rutile TiO2 with 1 La for Ti and 1 Sb for Ti in 8 formula units, lowest arrangement found, stress-free, space group C2, the ideal rutile cell's axes a ≤ b; PBEsol on r2SCAN+rVV10 geometries (remark: not checked against measurements; the rutile cell is partly reconstructed; functionals give different forms of the rutile cell); site-averaged aa component of the La Born effective charge tensor: 4.19 e; average Z*_bb(La): 4.19 e; site-averaged BEC of La along c: 5.54 e; site-averaged aa component of the O Born effective charge tensor: -2.60 e; average Z*_bb(O): -2.60 e; site-averaged BEC of O along c: -2.89 e
LaScO₃ perovskite, (001) film at 0% biaxial strain, space group Pnma, pseudocubic axes a ≤ b; PBEsol on r2SCAN+rVV10 geometries (remark: not checked against measurements); site-averaged aa component of the La Born effective charge tensor: 4.31 e; average Z*_bb(La): 3.97 e; site-averaged BEC of La along c: 4.31 e; site-averaged aa component of the Sc Born effective charge tensor: 4.07 e; average Z*_bb(Sc): 4.04 e; site-averaged BEC of Sc along c: 4.07 e
Sr-site co-substituted SrTiO₃ perovskite (1 La + 1 Li, 4-f.u. cell), lowest arrangement found, stress-free, space group Cm, pseudocubic axes a ≤ b ≤ c; PBEsol on r2SCAN+rVV10 geometries (remark: not checked against measurements); site-averaged aa component of the La Born effective charge tensor: 3.89 e; average Z*_bb(La): 4.37 e; site-averaged BEC of La along c: 4.15 e; site-averaged aa component of the Ti Born effective charge tensor: 6.66 e; average Z*_bb(Ti): 6.14 e; site-averaged BEC of Ti along c: 6.10 e
La-doped anatase TiO₂ with 1 La on the Ti sublattice and 1 Li at interstitial sites per 8 f.u., lowest arrangement found, stress-free, space group P1, the ideal anatase cell's axes a ≤ b; PBEsol on r2SCAN+rVV10 geometries (remark: not checked against measurements); site-averaged aa component of the La Born effective charge tensor: 3.92 e; average Z*_bb(La): 4.40 e; site-averaged BEC of La along c: 4.94 e; site-averaged aa component of the Ti Born effective charge tensor: 6.03 e; average Z*_bb(Ti): 5.95 e; site-averaged BEC of Ti along c: 5.30 e